{"compound": "AuPd2", "space_group": "P-3m1, #164", "method": "DFT-PBEsol", "V/N [Å³ per atom]": 15.4}